{"formula": "diffusion of the Ni self-interstitial along the coincidence interface of Si-terminated NiSi2(111) with Si-terminated 3C-SiC(111)", "case": "matched at 9:13 surface cells, rotated by 13.9°, SiC strained by 2.9% and 2.9%", "xc": "r2SCAN meta-GGA", "remark": "this method missed its lab check; an idealized interface; the defect's lowest form includes an antisite, and might come apart; a path might leave an antisite behind", "lowest activation energy for migration along the boundary minus that in the bulk [eV]": 0.53, "migration barrier in the easiest direction minus the bulk's, plus the segregation energy [eV]": -1.07}